Calculated properties

dimanganese arsenide (P4/nmm, no. 129), +2% uniaxial strain along [100]
functional: r2SCAN meta-GGA
net magnetic moment μ: 2.49 μB per atom

Mn6SSe2Te3 (Pm, no. 6)
functional: r2SCAN meta-GGA
remark: not the ground state
net magnetic moment μ: 2.50 μB per atom